Computed values

We ran r²SCAN on Ni3Cu (R-3m) and found that its density is 9.27 g/cm³, its cohesive energy is 4.40 eV/atom and its states at Fermi level is 0.855 per eV per atom.

We ran r²SCAN on LiNiFeV2O8 (P-1) and found that its formation energy is -2.15 eV/atom.

We ran r²SCAN+rVV10 on Tl2PbSnF6 (P1) and found that its shear modulus is 8.9 GPa and its Young's modulus is 24 GPa.

When MnGeN2 (I-42d) is calculated with r²SCAN, the net magnetic moment is 0.00 μB/atom.

When NaPt4B4 (I4/m) is calculated with the learned potential PET-MAD, at its own relaxed structure and not DFT's, the volume, as a learned potential alone relaxes it is 13.33 Å³ per atom, the formation energy, as a learned potential alone relaxes it is -0.276 eV per atom and the energy above rivals, as a learned potential alone relaxes it is 79 meV per atom.

When ilmenite-type NaNbO3 is calculated with r²SCAN+rVV10, the shear modulus is 45 GPa and the Young's modulus is 117 GPa.

We ran r²SCAN on Li2Cr2Si2O11 (P1) and found that its formation energy is -2.33 eV/atom.

When NaLa3CdO6 (R-3c) (compare: mixture) is calculated with RPBE, the volume in RPBE is 15.94 Å³ per atom and the formation energy in RPBE is -2.489 eV per atom.